DFT results

[detailed balance with unit sticking on r2SCAN+rVV10//rev-vdW-DF2] Al(CH3)Br2 adsorbed on Al-terminated γ-TiAl(110) (remark: the same calculation in rev-vdW-DF2 missed its lab check on binding energies; some starts fell apart, so it may be short-lived; the slab's lower magnetic state isn't used): desorption rate constant at 200 °C, log10(k/s⁻¹) = -2.5, desorption rate constant at 300 °C, log10(k/s⁻¹) = 0.9, desorption rate constant at 400 °C, log10(k/s⁻¹) = 3.2
[detailed balance with unit sticking on r2SCAN+rVV10//rev-vdW-DF2] cyclo[CH2CH2CH2CH2CH2] adsorbed on Co/Si-terminated CoSi(100) (remark: the same calculation in rev-vdW-DF2 missed its lab check on binding energies; the slab's lower magnetic state isn't used): desorption rate constant at 200 °C, log10(k/s⁻¹) = 8.9, desorption rate constant at 300 °C, log10(k/s⁻¹) = 10.1, desorption rate constant at 400 °C, log10(k/s⁻¹) = 10.9
[detailed balance with unit sticking on RPBE//rev-vdW-DF2] AlH(CH3)I adsorbed on Al-terminated Al3Ti(110) (remark: the same calculation in rev-vdW-DF2 missed its lab check on binding energies): desorption rate constant at 200 °C, log10(k/s⁻¹) = 5.2, desorption rate constant at 300 °C, log10(k/s⁻¹) = 7.3, desorption rate constant at 400 °C, log10(k/s⁻¹) = 8.8
[detailed balance with unit sticking on optB88-vdW//rev-vdW-DF2] CH3CH(CH3)NCCH2 adsorbed on Si-terminated NiSi2(111) (remark: the same calculation in rev-vdW-DF2 missed its lab check on binding energies): desorption rate constant at 200 °C, log10(k/s⁻¹) = -3.8, desorption rate constant at 300 °C, log10(k/s⁻¹) = 0.2, desorption rate constant at 400 °C, log10(k/s⁻¹) = 3.0
[detailed balance with unit sticking on rev-vdW-DF2] Al(N(CH3)2)(CH3)2 adsorbed on Al/Sc-terminated Al3Sc(111) (remark: this method missed its lab check on binding energies): desorption rate constant at 200 °C, log10(k/s⁻¹) = 2.5, desorption rate constant at 300 °C, log10(k/s⁻¹) = 5.4, desorption rate constant at 400 °C, log10(k/s⁻¹) = 7.4
[detailed balance with unit sticking on r2SCAN+rVV10//rev-vdW-DF2] IrH(PF3)4 adsorbed on Al/Ir-terminated IrAl(110) (remark: the same calculation in rev-vdW-DF2 missed its lab check on binding energies): desorption rate constant at 200 °C, log10(k/s⁻¹) = 10.8, desorption rate constant at 300 °C, log10(k/s⁻¹) = 11.9, desorption rate constant at 400 °C, log10(k/s⁻¹) = 12.7
[detailed balance with unit sticking on optB88-vdW//rev-vdW-DF2] CH3F adsorbed on the N/Ti termination of TiN(100) (remark: the same calculation in rev-vdW-DF2 missed its lab check on binding energies): desorption rate constant at 200 °C, log10(k/s⁻¹) = 10.7, desorption rate constant at 300 °C, log10(k/s⁻¹) = 11.3, desorption rate constant at 400 °C, log10(k/s⁻¹) = 11.8
[detailed balance with unit sticking on RPBE//rev-vdW-DF2] Al(CH3)Cl2 adsorbed on Mo(111) (remark: the same calculation in rev-vdW-DF2 missed its lab check on binding energies): desorption rate constant at 200 °C, log10(k/s⁻¹) = -7.4, desorption rate constant at 300 °C, log10(k/s⁻¹) = -3.0, desorption rate constant at 400 °C, log10(k/s⁻¹) = 0.1
[detailed balance with unit sticking on rev-vdW-DF2] CH3I adsorbed on the Al/Ni termination of NiAl(110) (remark: this method missed its lab check on binding energies): desorption rate constant at 200 °C, log10(k/s⁻¹) = 10.1, desorption rate constant at 300 °C, log10(k/s⁻¹) = 10.9, desorption rate constant at 400 °C, log10(k/s⁻¹) = 11.4
[detailed balance with unit sticking on RPBE//rev-vdW-DF2] HMe-amd adsorbed on Ni-terminated δ-Ni2Si(100) (axes b < a < c), HMe-amd: N,N'-dimethylacetamidine (remark: the same calculation in rev-vdW-DF2 missed its lab check on binding energies): desorption rate constant at 200 °C, log10(k/s⁻¹) = 12.0, desorption rate constant at 300 °C, log10(k/s⁻¹) = 13.1, desorption rate constant at 400 °C, log10(k/s⁻¹) = 13.9
[detailed balance with unit sticking on RPBE//rev-vdW-DF2] CH3NCH2 on the Si-terminated IrSi(011) surface (axes b < a < c) (remark: the same calculation in rev-vdW-DF2 missed its lab check on binding energies): desorption rate constant at 200 °C, log10(k/s⁻¹) = 9.2, desorption rate constant at 300 °C, log10(k/s⁻¹) = 10.6, desorption rate constant at 400 °C, log10(k/s⁻¹) = 11.6
[detailed balance with unit sticking on optB88-vdW//rev-vdW-DF2] CF2O on the (111) surface of iridium (remark: the same calculation in rev-vdW-DF2 missed its lab check on binding energies): desorption rate constant at 200 °C, log10(k/s⁻¹) = 12.6, desorption rate constant at 300 °C, log10(k/s⁻¹) = 13.4, desorption rate constant at 400 °C, log10(k/s⁻¹) = 14.0
[detailed balance with unit sticking on optB88-vdW//rev-vdW-DF2] NO on the (211) surface of rhodium (remark: the same calculation in rev-vdW-DF2 missed its lab check on binding energies): desorption rate constant at 200 °C, log10(k/s⁻¹) = -13.2, desorption rate constant at 300 °C, log10(k/s⁻¹) = -8.1, desorption rate constant at 400 °C, log10(k/s⁻¹) = -4.5
[detailed balance with unit sticking on optB88-vdW//rev-vdW-DF2] HF adsorbed on Cu(111) (remark: the same calculation in rev-vdW-DF2 missed its lab check on binding energies): desorption rate constant at 200 °C, log10(k/s⁻¹) = 11.7, desorption rate constant at 300 °C, log10(k/s⁻¹) = 11.9, desorption rate constant at 400 °C, log10(k/s⁻¹) = 12.0
[detailed balance with unit sticking on r2SCAN+rVV10//rev-vdW-DF2] WBr4 adsorbed on W(110) (remark: the same calculation in rev-vdW-DF2 missed its lab check on binding energies; some starts fell apart, so it may be short-lived): desorption rate constant at 200 °C, log10(k/s⁻¹) = -46.4, desorption rate constant at 300 °C, log10(k/s⁻¹) = -35.1, desorption rate constant at 400 °C, log10(k/s⁻¹) = -27.2
[detailed balance with unit sticking on rev-vdW-DF2] CH3CH2CH2CH3 on the (0001) surface of cobalt (remark: this method missed its lab check on binding energies): desorption rate constant at 200 °C, log10(k/s⁻¹) = 11.1, desorption rate constant at 300 °C, log10(k/s⁻¹) = 11.8, desorption rate constant at 400 °C, log10(k/s⁻¹) = 12.3